hexagonal Laves phase Be2Re, (10-10) slab, slab thickness = 3.8 Å | r²SCAN | surface energy per unit area: 3.83 J/m^2